Compound  Symmetry  Case  Functional  Result
monoclinic GaI2 (digallium tetraiodide)  No. 5  (100) facet, 16.5 Å thick  PBEsol  electron affinity 4.0 eV
hexagonal ScInS2  No. 194  -  PBEsol  theoretical band gap E_g 0.3 eV
rhombohedral Fe4Co3  No. 166  -  PBEsol  polycrystalline transverse sound velocity 3.555 km s⁻¹; Debye temperature (elastic) 530.8 K
tetragonal GaSnBi  No. 107  -  MVS  theoretical band gap E_g 0.0 eV